We ran PBEsol on tetragonal BiIn₃Ba in I4mm and found that its softest optical mode frequency at q = 0 (negative if unstable) is 23.32 1/cm.